crystal; symmetry; functional; total magnetic moment per atom [μB per atom]
tetragonal Ge1 Sb1 Zr1; P4/nmm; PBEsol; 0.00
MgZr2Ga2; P4/mbm; r2SCAN; 0.00
hexagonal Fe1 Ge1 Sc1; P-62m; r2SCAN; 0.00
tetragonal Al1 Ga1 Se4 Sr1; P4/nbm; r2SCAN; 0.00